First-principles data

At the GGA-PBE level, Zr3N2(0001) surface in No. 167 (t_film = 5.2 Å) shows a surface energy of 2.31 J/m².
According to GGA-PBE, the (010) surface of WMo3 in Immm (6.7 Å film) (remark: doubtful: it includes the strain energy of another functional's geometry) has a surface energy of 3.14 J/m².